Simulation summary

Compound & System & Functional & Remark & Average absolute ¹⁷O quadrupole coupling constant C_Q for 32 sites [MHz] & Minimum absolute nuclear quadrupole coupling constant C_Q of oxygen-17 among 32 sites [MHz] & Maximum magnitude of the ¹⁷O quadrupolar coupling constant C_Q over 32 sites [MHz] & Standard deviation (1σ) of the magnitude of the ¹⁷O quadrupolar coupling constant C_Q over 32 sites [MHz] & Mean magnitude of the ¹⁷O quadrupolar coupling constant C_Q over the 3 sites coordinated by 1 Ga and 1 Zn [MHz] & Mean magnitude of the ¹⁷O quadrupolar coupling constant C_Q over the 6 sites coordinated by 2 In and 1 Zn [MHz] \\
\hline
reduced-density amorphous InGaZnO₄ (ρ = 5.24 g cm⁻³) & hydroxyl's O at interstitial H (charge -1; with two electrons trapped on metals) & DFT-r2SCAN & such values missed their lab check; a learned potential made the glass; some sites may ionize in a larger cell; some sites aren't minima in HSE06; most sites include a lasting rearrangement of the glass; most sites are probably less stable than at charge +1 & 6.10 & 3.94 & 7.43 & 0.91 & 6.79 & 6.31 \\